Computed values

Ruddlesden-Popper-type Sr$_{2}$TiO$_{4}$ with lead substituting for 1 of the strontium atoms in 4 formula units, stress-free, space group Cm, the ideal Ruddlesden-Popper cell's axes a ≤ b by DFT (LDA) (remark: not checked against measurements; includes local shifts around the defects) → mean polar displacement Δ_Ti along a 0.000 Å, average polar displacement of Ti along b 0.020 Å, polar displacement parallel to c averaged over titanium sites 0.004 Å
I⁻ production by DEA to gas-phase CFI$_{2}$ with CFI as the neutral fragment by ωB97M-V//ωB97X-D3(BJ) (remark: not checked against measurements) → 0 K thermochemical limit for the reaction -1.59 eV
Ta$_{2}$PdSe$_{6}$ [C2/m, monoclinic], r2SCAN-optimized geometry with lattice parameters b < c < a by r²SCAN + Boltzmann transport with a constant relaxation time (remark: this method missed its lab check on Hall coefficients for a constant mean free path; without dispersion, so weakly bound layers or chains may lie too far apart; the mean Hall coefficient's sign depends on the scattering that is assumed; so anisotropic that a polycrystal's value can lie far from the mean; numerically unsure, as it hardly conducts in one direction) → directional mean of the ordinary Hall coefficient for ω$_{cτ}$ ≪ 1 at 295 K (R$_{H}$ < 0 for electrons) 27.1 ×10⁻¹⁰ m³/C
reaction AlH$_{3}$Cl(a) → AlH$_{3}$(a) + Cl(a) on Al-terminated γ-TiAl(110) by optB88-vdW//rev-vdW-DF2 (remark: this method puts whole depositions too far uphill; a bond is so stretched that an adsorbate may be little more than its pieces) → reaction energy E$_{rxn}$, non-interacting separate adsorbates 0.62 eV
monoclinic HfO2 [P21/c], C on O's site next to N on O's site, charge +2, spin 1/2, on the O site with 3 Hf at a mean 2.08 Å and the O site with 3 Hf at a mean 2.08 Å, about C1 symmetry, nucleus: Hf with 6 O at 2.03 to 2.25 Å and 1 C at 2.38 Å, 2.38 Å from the atom with the most spin by DD-PBE0 on HSE06 geometries (remark: hardly checked against measurements for such a metal; the orbital term is left out, and may be large; the isotropic part lacks core polarization) → isotropic hyperfine coupling constant of ¹⁷⁷Hf 45.5 MHz, ¹⁷⁷Hf dipolar HFC A$_{dip}$ (A∥ = A$_{iso}$ + 2A_dip) 5.03 MHz
SF6 adsorbed on bare Si(100), with buckled dimers (p(2×2)), coverage 0.85 per nm², intact by rev-vdW-DF2//r²SCAN+rVV10 (remark: the same calculation in r2SCAN+rVV10 missed its lab check; at best metastable, as a reacted form is lower in r2SCAN+rVV10) → E$_{ads}$ (negative for stable adsorption) -0.23 eV
Al(CH$_{3}$)$_{2}$Cl(ads) → Al(CH$_{3}$)Cl(ads) + CH$_{3}$(ads) on θ-CuAl$_{2}$(001) (Al termination, acetylacetonate precoverage 2.2 nm⁻²), 1.83 nm² cell, acac: acetylacetonate by rev-vdW-DF2 (remark: this method missed its lab check on clean surfaces' barriers; the layer has a lower arrangement that the search missed; the surface itself rearranges; any barrier to entering the layer is left out) → transition-state energy referenced to the vapour-phase reactant -0.69 eV
NH$_{2}$/NH-terminated β-Si$_{3}$N$_{4}$(0001) (6.0 NH$_{2}$ nm⁻², 6.0 NH nm⁻²), reaction N-SiH(NMe2)2* + H → N-SiH(NMe2)* + HNMe2 (ligand's removal by a hydrogen atom; following N-H* + SiH(NMe2)3 → N-SiH(NMe2)2* + HNMe2; the grafted Si is bonded to one NH of the surface), 1.50 nm² surface cell by r²SCAN+rVV10 (remark: the saddle covers only part of the step) → transition-state Bader charge of the reacting Si atom 3.10 e, transition-state Bader charge of the reacting N atom -1.37 e, transition-state Bader charge of the reacting H atom -0.10 e
Zn-Si co-doped h-BN-like AlN (12.5% Zn, 12.5% Si of cation sites), constrained to be planar, unstressed, disorder represented by a single Al$_{36}$Zn$_{6}$Si$_{6}$N$_{48}$ quasirandom cell by r²SCAN+rVV10 (remark: not checked against measurements) → unit-cell dimension a 3.286 Å, lattice parameter c 4.182 Å
gas-phase adduct of RhCl(CO) with H$_{2}$O preceding oxidative addition to form RhH(OH)Cl(CO), triplet electronic state by r²SCAN-D4//ωB97X-D3(BJ) (remark: not checked against measurements) → enthalpy change from the free reactants at 298 K -63.4 kJ mol⁻¹
(2×2)-O_fcc/Ir(111) at θ_O = 0.25, F atom (bonded to N; one of 3 alike) of intact adsorbed NF3, 0.98 nm⁻² coverage by r²SCAN on r²SCAN+rVV10 geometries (remark: at best metastable, as a reacted form is lower) → atoms-in-molecules (AIM) charge on F in the ground state -0.27 e, q$_{Bader}$(F) with the core hole (hole charge included) 0.14 e, adsorbate's uptake of Bader electrons in response to core ionisation (overstates the charge transfer) 0.76
hydroxylated anatase TiO2(001), with 4.7 terminal OH per nm², O atom (in C2F3O2; bonded to C, and to Ti of the surface) of the adsorbed product of the step OH* + CF3COOH → O2CCF3* + H2O, coverage 0.78 per nm² by HSE06 ΔSCF on r²SCAN+rVV10 geometries (remark: not checked against measurements; the real surface's full reconstruction is left out; the product may have lower forms) → O 1s core-level shift (CLS) from the line of O bound to C in gas-phase CF$_{3}$COOH -1.72 eV
methylated amorphous SiO2 (a model of SiOCH), with 2.8 Si-CH3 and 1.4 OH per nm², reaction O-H* + Ru(tmm)(CO)3 → O-Ru(CO)3(tmm·H)* (Ru(tmm)(CO)3 = tricarbonyl(trimethylenemethane)ruthenium) at a full inhibitor layer of octylphosphonic acid (bound by OctPO3H2 + OH* → PC8H18O3* + H2O; 0.7 per nm²), 1.45 nm² cell, gas at 10 Pa by transition-state theory on r²SCAN+rVV10 (remark: not checked against measurements; one patch of a glass that a learned potential made; the slab may have a lower form; with estimated vibrations) → log10(A / s⁻¹) for the reaction from the adsorbed state at 250 °C 13.1, common logarithm of the forward reaction rate coefficient (per second, from the adsorbed state) at 250 °C -10.9
isolated neutral Rb–Hg atom pair, Φ = V/V$_{C}$, with V$_{C}$ the bare-nucleus Coulomb repulsion, lowest electronic state found by scalar-relativistic r²SCAN (remark: not checked against measurements) → screening function φ(2.4 Å) 0.000123, screening function φ(2.6 Å) 7.1e-05, screening function φ(2.8 Å) 3.79e-05, screening function φ(3 Å) 1.7e-05, screening function φ(3.25 Å) 1.87e-06, screening function φ(3.5 Å) -5.67e-06
gaseous MgF(OH), name: fluoro(hydroxo)magnesium by binary-encounter-Bethe (BEB) theory on Hartree-Fock orbitals with an ωB97M-V threshold (remark: not checked against measurements) → total electron-impact ionization cross section at 12 eV 0.0912 Å², total electron-impact ionization cross section at 15 eV 0.518 Å², total electron-impact ionization cross section at 20 eV 1.56 Å², total electron-impact ionization cross section at 30 eV 3.18 Å², total electron-impact ionization cross section at 50 eV 4.66 Å², total electron-impact ionization cross section at 70 eV 5.16 Å²
antipolar orthorhombic (Pbca) ZrO2 with Si on 6.25% of the cation sites, with the dopants filling adjacent cation planes in turn, normal to the polar phase's c axis, fully relaxed Zr$_{30}$Si$_{2}$O$_{64}$ supercell by DFT (LDA) (remark: not checked against measurements) → calculated VBM–CBM gap (counting any defect levels) 3.67 eV